{"compound": "GaB4AsP3Sb", "space_group": "P1, triclinic", "method": "HSE06", "average distance between As and its 3 nearest neighbours [Å]": 2.087}
{"compound": "Nb3AsS6", "space_group": "P2_1/m, monoclinic", "method": "r²SCAN", "average distance between As and its 3 nearest neighbours [Å]": 2.346}
{"compound": "Y2Ga6As3N5", "space_group": "Amm2", "method": "r²SCAN", "average distance between As and its 3 nearest neighbours [Å]": 2.533}
{"compound": "β-Zn3As2O6", "method": "GGA-PBEsol", "average distance between As and its 3 nearest neighbours [Å]": 1.791}
{"compound": "Ba2Ca2Sn2As3P", "space_group": "Cm, monoclinic", "method": "HSE06", "average distance between As and its 3 nearest neighbours [Å]": 2.851, "average distance between P and its 3 nearest neighbours [Å]": 2.748}